r2SCAN run on Ga₅N₂As₂Sb (R3m, no. 160) finished: cell volume per atom = 19.1 Å³/atom
HSE06+BSE run on SiO₂ (silica) (P6₃22, no. 182), -2.4% uniaxial strain along [0001] finished: ground-state direct-exciton binding energy = 1.312 eV, RI at 589 nm (incl. excitons) = 1.502 [measured: unstrained SiO2 (α-quartz, P3121): exciton binding energy = 0.6 eV (single crystal, approximate, absorption edge minus first exciton peak), refractive index = 1.5442 (at 589.2 nm)]